Computed values

[PBEsol on HSE06 geometries] wurtzite aluminum nitride, substitutional calcium on the aluminum site adjacent to substitutional gallium on the aluminum site, charge +1, spin 1, about C1 symmetry, nucleus: Al with 4 N at 1.85 to 1.93 Å, 1.93 Å from the atom with the most spin (remark: the isotropic part lacks core polarization): isotropic component of the aluminum-27 hyperfine interaction = -8.12 MHz, ²⁷Al dipolar hyperfine coupling b (A∥ = a_iso + 2b) = 0.33 MHz